Simulation summary

SevenNet-0 (machine-learned potential) gives NbMo2 [Fmmm] a lowest optical phonon at the zone centre (negative if imaginary) of 80.47 cm⁻¹.